{"compound": "pristine wurtzite ZnO(101̄0)", "system": "reaction Zn(OiPr)2* + 2 H* (on O) → Zn vacancy holding 2 H + Zn(OiPr)2(g) at a top Zn atom (originally bonded to 3 O), 1.34 nm² supercell", "method": "ωB97M-V//r2SCAN+rVV10", "remark": "not checked against measurements", "energy to desorb the etch product [eV]": 4.03}
{"compound": "fivefold site of GaF₃(011̄2)", "system": "reaction Ga(py)2* + 3 F* → Ga vacancy + GaF3(py)2(g) (py = pyridine) at a top Ga atom (originally bonded to 5 F), 2.01 nm² supercell", "method": "RPBE//r2SCAN+rVV10", "remark": "not checked against measurements; a state may be metastable", "energy to desorb the etch product [eV]": 0.90}